DFT results

Calculations on Sc3CdO (Pm-3m) (element: Cd) with PBEsol, harmonic yield a Cd RMS thermal displacement per Cartesian direction at 298 K from PBEsol of 0.078 Å.